Within B3LYP-D4/C-PCM with no outer waters, aqueous-phase [Hg(C5H7O2)(H2O)3]+ (roughly seesaw, singlet, ligand bound by 1 C; ligand, in any protonation state: acetylacetonate) is found to have a Hg–C bond distance to the ligand of 2.142 Å, a length of the shortest Hg–OH₂ bond of 2.215 Å and a largest Hg–O_w bond distance of 2.653 Å.